tetragonal NbTiCN [P4/mmm]
functional: PBEsol
formation enthalpy: -1.24 eV per atom

monoclinic Al4GaInN6 [Cm], neutral interstitial Ga (Ga_i), supercell size: 24 atoms, reference: pure elements
functional: r2SCAN
ΔE_f: 8.54 eV